1. bare Mo(110) vs. a-SiO2 (4.1 OH/nm²), initial uptake of MoOCl4 with no inhibitor, precursor partial pressure 10 Pa: transition-state theory on optB88-vdW//r²SCAN+rVV10 (no better than guessing on published processes) (remark: r2SCAN+rVV10 missed its lab check on sticking probabilities; first steps on ideal surfaces, not a film's selectivity; one patch of a glass that a learned potential made; the slab has a lower form; this approach missed its lab check on selectivity; uptake on Mo(110) may be too high) log10 of the uptake rate on Mo(110) over that on SiO2 (250 °C) 1.1, log10 of the uptake rate on Mo(110) over that on SiO2 (400 °C) 1.9, log10 of the uptake rate on Mo(110) over that on SiO2 (550 °C) 2.4